compound	space group	system	theory	remark	result
orthorhombic ZrTa2Ge6	C222	-	TPSS	doubtful: it includes the strain energy of another functional's geometry	energy of formation -0.43 eV per atom
MnRhAsO	P4/nmm	neutral Rh vacancy, 32-atom cell, from the pure elements	r2SCAN+rVV10	doubtful: it includes the strain energy of another functional's geometry	defect formation energy 2.34 eV
monoclinic Pd8AgTe2	C2/m	-	DFT (LDA)	doubtful: it includes the strain energy of another functional's geometry	energy of formation -0.20 eV per atom
orthorhombic MgZn4Se4Te	Imm2	(010) facet, film thickness 8.2 Å	DFT-r2SCAN	-	ionization potential 5.70 eV